[rev-vdW-DF2] CH₂C(O)CHN(CH₂)CH₂O adsorbate on Cu(111): net adsorbate charge (Bader partitioning of the electron density) = -1.12 e, work function change upon adsorption at one adsorbate per 0.9 nm² = -0.88 eV, highest adsorbate normal-mode frequency (harmonic approximation) = 3096 cm^-1
[ωB97M-V//ωB97X-D3(BJ)] gas-phase reaction NH3 + cyclo[OSiH2OSiH2OSiH2] → NH2SiH2OSiH2OSiH2OH, second reactant: a molecular model of a siloxane ring of three Si; surface modeled: silica: transmission coefficient κ (Eckart tunneling, highest TS, 100 °C) = 1.1, transmission coefficient κ (Eckart tunneling, highest TS, 200 °C) = 1, transmission coefficient κ (Eckart tunneling, highest TS, 300 °C) = 1, transmission coefficient κ (Eckart tunneling, highest TS, 400 °C) = 1
[r2SCAN meta-GGA] Σ19 (116)[1-10] symmetric tilt grain boundary in diamond-cubic Si (remark: not checked against measurements; a lower structure may exist; may depend on the cell's size): reversible work of separation into plain, relaxed crystal faces = 2.91 J/m^2
[r2SCAN ΔSCF] amorphous mixed oxide of indium, gallium and zinc in the atomic proportions 3:1:1, O atom (neighbours In at 2.04 Å (which has 5 O), In at 2.08 Å (5 O), In at 2.11 Å (5 O); 2.85 Å from the defect) at an O vacancy holding one H (charge -1; as H on metal; the missing O was bonded to 2 In and 1 Zn; nearest metals In at 1.6 Å, In at 2.1 Å, In at 2.2 Å, Zn at 2.6 Å and Zn at 3.1 Å) (remark: not checked against measurements; a learned potential made the glass; it may ionize in a larger cell; metals trap two of the electrons, and in HSE06 such forms are almost never as stable as charge +1; without the cell's charged background, about 0.2 eV higher per unit of positive charge): oxygen 1s core-level binding energy minus its mean value in the film without defects = -0.23 eV
[ωB97M-V/SMD//B3LYP-D4] third intermediate in the aqueous cleavage of the Si-O bond of Si(NHSiH3)(OSiH3)(OH)-OSiH3 (a cluster model of silicon oxynitride) by HF, 3 further explicit waters, etchant at 1 mol/L, associative path; at this point: adduct: Si-O Wiberg bond order (bond to the leaving group) = 0.39, IAO charge on the central Si atom = 1.87 e, IAO charge on the leaving O = -0.85 e, Si–F Wiberg index for the newly created bond = 0.49
[r2SCAN meta-GGA] amorphous mixed oxide of indium, gallium and zinc in the atomic proportions 5:1:3, O atom (bonded to 2 In and 2 Zn; 3.03 Å from the defect) at an O vacancy (charge +2; the missing O was bonded to 2 In, 1 Ga and 1 Zn; nearest metals In at 2.3 Å, In at 2.3 Å, Zn at 2.5 Å, Ga at 2.9 Å and In at 3.3 Å) (remark: such values missed their lab check; a learned potential made the glass; the structure isn't a minimum in HSE06; includes a lasting rearrangement of the glass): ¹⁷O QCC (C_Q) = 1.83 MHz, η_Q = 0.17
[PBEsol + non-self-consistent spin-orbit coupling on rescaled r2SCAN geometries] columbium (Im-3m, #229), isolated [110] wire in vacuum, 1.09 nm in diameter,, 24-atom repeat unit, axial transport at 300 K (remark: not checked against measurements; functionals differ widely on its moments; the k-mesh may miscount a channel): ballistic conductance G_b = 9.98 G₀, ballistic conductance per unit cross-sectional area = 0.845 ×10¹⁵ S/m², ballistic conductance per unit area relative to bulk = 0.442, conductivity normalised by its bulk value at the same constant τ = 0.265
[ωB97M-V//r2SCAN+rVV10] α-AlF3(01-12) at its fivefold site, ligand transfer F* + AlCl(CH3)2 → CH3* + AlFCl(CH3), which hands CH3 to a top Al atom (originally bonded to 5 F), 1.92 nm² cell (remark: r2SCAN+rVV10 missed its lab check on barriers; a higher saddle may lie on the way; the saddle may be that of another motion): barrier height measured from the adsorbed state = 0.71 eV, E_TS relative to the separated reactants = -1.43 eV, transition-state energy relative to the adsorbed products = 0.52 eV, overall barrier including desorption (largest rise from any state to a later one) = 2.98 eV
[r2SCAN+rVV10] amorphous Al₂O₃ with 7.2 OH/nm², inhibitor layer of dichlorodimethylsilane (bound by SiMe2Cl2 + H* → SiC2H6Cl* + HCl), in-plane cell area 1.11 nm², areal density of 0.9 molecules/nm² (remark: one patch of a glass that a learned potential made; the slab has a lower form): mean Si–O bond distance between adsorbate and surface = 1.60 angstrom, average Bader partial charge of the largest surface-bound fragment of a molecule = 0.83 e, μ_cell(inhibited) − μ_cell(uninhibited), positive for the positive end outward = -0.13 e Å
[r2SCAN meta-GGA] monoclinic hafnium(IV) oxide (P2₁/c, #14), hafnium-site molybdenum, net magnetization 2 μB (q = -2), 1 μB (q = -3) (remark: one charge is never the lowest (negative U); one charge would lose its carrier to a band; this method missed its lab check): transition level ε(-2/-3) measured from the VBM = 4.79 eV, transition level ε(-2/-3) measured down from the CBM = -0.20 eV
[LAK on r2SCAN geometries] amorphous mixed oxide of indium, gallium and zinc in the atomic proportions 2:1:3, O atom (bonded to 3 In and 1 Zn; 2.70 Å from the defect) at interstitial H (charge -1; as H on metal; nearest metals Zn at 1.6 Å, Zn at 1.9 Å, Zn at 2.1 Å, Zn at 2.3 Å and Zn at 3.0 Å) (remark: such values missed their lab check; a learned potential made the glass; usually not the lowest form at this charge): ¹⁷O QCC (C_Q) = 1.53 MHz
[r2SCAN ΔSCF on r2SCAN+rVV10 geometries] bare AlN (10-10) substrate, Cl atom (bonded to Si, and to Al of the surface) of intact adsorbed SiMe3Cl, adsorption density 1.08 nm⁻² (remark: not checked against measurements; at best metastable, as a reacted form is lower): core-level shift (CLS) of Cl 2p3/2 with respect to Cl bound to Si in the free chlorotrimethylsilane molecule = 0.39 eV, initial-state part of the Cl 2p3/2 shift (relative to Cl bonded to Si in gaseous SiMe3Cl) = 1.89 eV, final-state (screening) part of the Cl 2p3/2 shift (relative to Cl bonded to Si in gaseous SiMe3Cl) = -1.50 eV